formula  space group  system  theory  remark  density of states within about 0.4 eV of the Fermi level [states/eV per atom]
tetragonal In2SeS  P4/mmm, no. 123  3 + 3 superlattice  DFT-r2SCAN  -  0.429
cubic PdAl2  Fm-3m, no. 225  -  MS2  doubtful: the run may have ended in a false, metastable or unconverged electronic or spin state  1.354
TiNi2Si2  I4/mmm  -  DFT-r2SCAN  -  0.652
hexagonal YPt2Pb  P63/mmc, no. 194  -  DFT-r2SCAN  -  0.456